First-principles data

transition-state theory on r²SCAN+rVV10 run on clean (100)-oriented TiN surface, reaction [C5H7O2]* + Mo(C6H6)2 → [C5H7O2]Mo(C6H6)* + C6H6 at a full inhibitor layer of acetylacetone (enol) (bound by Hacac → C5H7O2* + ½ H2; 3.4 per nm²), less one molecule per cell,, 1.78 nm² cell, gas at 10 Pa (remark: not checked against measurements; a structure isn't fully relaxed; the top may be a constrained point on the way into the layer; with estimated vibrations) finished: log10 of the fraction of impinging molecules that react at 250 °C = -12.0
transition-state theory on rev-vdW-DF2//r²SCAN+rVV10 run on methylated amorphous SiO2 (a model of SiOCH), with 2.8 Si-CH3 and 1.4 OH per nm², reaction AlH3(NMe3) → AlH3* + NMe3 (AlH3(NMe3) = trihydrido(trimethylamine)aluminium) at a full inhibitor layer of (dimethylamino)trimethylsilane (bound by SiMe3(NMe2) + H* → SiC3H9* + C2H7N; 0.7 per nm²), 1.45 nm² cell, gas at 10 Pa (remark: not checked against measurements; no saddle was found; one patch of a glass that a learned potential made; the products lie above the transition state; the slab may have a lower form; with estimated vibrations) finished: log10 of the fraction of impinging molecules that react at 250 °C = -7.5
transition-state theory on rev-vdW-DF2//r²SCAN+rVV10 run on clean (110) facet of W, reaction Mo(PhEt)2 → C16H19Mo* + H* (by C-H scission; Mo(PhEt)2 = bis(ethylbenzene)molybdenum) at a full inhibitor layer of butanethiol (bound by BuSH → C4H9S* + ½ H2; 6.1 per nm²), less one molecule per cell,, 1.48 nm² cell, gas at 10 Pa (remark: not checked against measurements; a structure isn't fully relaxed; an unconfirmed saddle; the reference layer relaxed to a lower form; with estimated vibrations) finished: log10 of the fraction of impinging molecules that react at 250 °C = -17.3
transition-state theory on rev-vdW-DF2//r²SCAN+rVV10 run on clean (111) facet of Cu, reaction [C4H9S]* + Cu(hfac)2 → hfac* + [C4H9S]Cu(hfac) (Cu(hfac)2 = bis(hexafluoroacetylacetonato)copper) at a full inhibitor layer of butanethiol (bound by BuSH → C4H9S* + ½ H2; 6.1 per nm²), less one molecule per cell,, 1.48 nm² cell, gas at 10 Pa (remark: not checked against measurements; a surface atom is drawn up, over an unknown barrier; from a constrained structure, not a true saddle; with estimated vibrations) finished: log10 of the fraction of impinging molecules that react at 250 °C = -19.1
transition-state theory on r²SCAN+rVV10 run on bare Ru(0001), reaction [C4H9S]* + TiBr4 → Br* + [C4H9S]TiBr3 at a full inhibitor layer of butanethiol (bound by BuSH → C4H9S* + ½ H2; 5.7 per nm²), less one molecule per cell,, 1.57 nm² cell, gas at 10 Pa (remark: not checked against measurements; from a constrained structure, not a true saddle; the products lie above the transition state; the top may be a constrained point on the way into the layer; with estimated vibrations) finished: log10 of the fraction of impinging molecules that react at 400 °C = -5.2
transition-state theory on HSE06-D3(BJ)//r²SCAN+rVV10 run on amorphous HfO2 with 6.7 OH per nm², reaction C4H7O2* + H2O → nPrCOOH + OH* at a full inhibitor layer of butanoic acid (bound by nPrCOOH + OH* → C4H7O2* + H2O; 5.0 per nm²), 1.19 nm² cell, gas at 10 Pa (remark: r2SCAN+rVV10 missed its lab check on layers' densities and losses; one patch of a glass that a learned potential made; the products lie above the transition state; the saddle covers only an earlier part of the step; the saddle may be that of another motion; the top comes before the co-reactant splits; with estimated vibrations) finished: log10 of the fraction of impinging molecules that react at 250 °C = -9.9
transition-state theory on optB88-vdW//r²SCAN+rVV10 run on clean (110) facet of Mo, reaction MoF6 → MoF4* + F* + F* at a full inhibitor layer of ethanol (bound by EtOH → C2H5O* + ½ H2; 5.9 per nm²), 1.54 nm² cell, gas at 10 Pa (remark: not checked against measurements; an upper limit; the inhibitors move aside, over an unknown barrier; with estimated vibrations) finished: log10 of the fraction of impinging molecules that react at 400 °C = 0.0